Computed values

[r2SCAN] LiGaSi₂N₄ in I-4: bulk modulus B = 198 GPa
[r2SCAN] CoGeO3(OH) in Pm, no spin: bulk modulus B = 203 GPa
[r2SCAN] YMgAl in P-62m: bulk modulus B = 60 GPa
[r2SCAN+rVV10] MgThF₆ in R-3, spin polarization neglected: bulk modulus B = 24 GPa
[r2SCAN+rVV10] PbICl in P4/nmm: bulk modulus B = 36 GPa
[r2SCAN] NiRhBi in Pnma: bulk modulus B = 133 GPa
[PBE] Ca₃Ni₇B₂ in R-3m: bulk modulus B = 104 GPa
[r2SCAN+rVV10] KAuI₃ in P2₁/c, spin polarization neglected: bulk modulus B = 14 GPa
[r2SCAN] L12 YTl₃: bulk modulus B = 54 GPa
[r2SCAN] CaAuIn in Pnma: bulk modulus B = 65 GPa
[PBE] GaHfTe in P4/nmm: bulk modulus B = 89 GPa
[r2SCAN] Li2Pt in P6/mmm: bulk modulus B = 73 GPa
[r2SCAN] SrRh₂B₂ in Fddd: bulk modulus B = 152 GPa
[r2SCAN] Pt₃Zn₂S₂ in R-3m: bulk modulus B = 108 GPa
[r2SCAN] RbPbLu₄Te₄ in P-3m1: bulk modulus B = 45 GPa
[r2SCAN+rVV10] LaOI in R-3m: bulk modulus B = 34 GPa